Calculated properties

| compound | system | method | remark | segregation energy from an interstitial site in bulk NiSi2 (negative if bound) (most stable site) [eV] |
|---|---|---|---|---|
| interstitial B at the Σ3 (111)[1-10] symmetric tilt grain boundary in fluorite NiSi2 | one solute atom per 0.88 nm² | PBEsol | not checked against measurements | -3.36 |